Na2TiTeO6 [R3], -1.6% isotropic strain within the (0001) plane by MACE-MPA-0 (machine-learned potential) → strain-induced change in total energy 5.534 meV atom⁻¹, ⟨σ∥⟩ (tension positive) -4.361 GPa
KIrS2 [R3m], +3% uniaxial strain along [0001] by PBEsol+SOC → strain-induced change in total energy 4.414 meV atom⁻¹, uniaxial stress (tension positive) 2.354 GPa
Cs2GeCl5I [I4mm], +1.5% biaxial strain in the (110) plane, other dimensions held by r²SCAN → strain-induced change in total energy 1.091 meV atom⁻¹, ⟨σ∥⟩ (tension positive) 0.334 GPa
ordered Ba0.5Sr0.5O2 [Cmmm], -1% isotropic strain within the (100) plane by MACE-MPA-0 (machine-learned potential) → strain-induced change in total energy 1.736 meV atom⁻¹, ⟨σ∥⟩ (tension positive) -1.756 GPa
Sr2HfO4 [Pbam], +3% isotropic strain within the (001) plane by PET-OMat-S (machine-learned potential) → strain-induced change in total energy 18.87 meV atom⁻¹, ⟨σ∥⟩ (tension positive) 6.326 GPa
In2Ga2STe3 [P3m1], +3% isotropic strain within the (0001) plane by LDA → strain-induced change in total energy 12.16 meV atom⁻¹, ⟨σ∥⟩ (tension positive) 2.148 GPa
Y2CBr2 [R-3m], strained +3.6% in shear between [11-20] and [0001] by BEEF-vdW → strain-induced change in total energy 0.452 meV atom⁻¹, tangential stress 0.156 GPa
NH4At [Imm2], +1% isotropic strain within the (001) plane by PET-MAD-S 1.6 (machine-learned potential) → strain-induced change in total energy 0.191 meV atom⁻¹, ⟨σ∥⟩ (tension positive) 0.166 GPa